Simulation summary

rutile IrO2, -1.2% equibiaxial strain in (001)
functional: PBE
density of states within about 0.2 eV of the Fermi level: 0.479 states/eV per atom
energy relative to the unstrained cell: 4.429 meV/atom
mean in-plane stress, positive in tension: -5.703 GPa

Si1 Zr2 [I4/mcm, #140]
functional: LDA+SOC
density of states within about 0.2 eV of the Fermi level: 0.515 states/eV per atom

C1 Mo1 W1 [I-4m2, #119]
functional: PBEsol
density of states within about 0.2 eV of the Fermi level: 0.411 states/eV per atom
shear modulus (Hill average): 192.0 GPa
Young's modulus (Hill average): 479.6 GPa
elastic constant C11: 715.0 GPa
elastic constant C12: 112.3 GPa
elastic constant C13: 173.9 GPa

C2 Ti1 V1 Zr1 [R3m, #160], at the lattice parameters of TiTaVC2
functional: PBEsol
density of states within about 0.2 eV of the Fermi level: 0.581 states/eV per atom
Drude plasma energy (mean over directions): 3.769 eV
Drude plasma energy (in the basal plane): 4.053 eV
Drude plasma energy (along c): 3.125 eV
resistivity times mean free path, ρλ (mean over directions): 11.62 10⁻¹⁶ Ω m²
resistivity times mean free path, ρλ (in the basal plane): 9.989 10⁻¹⁶ Ω m²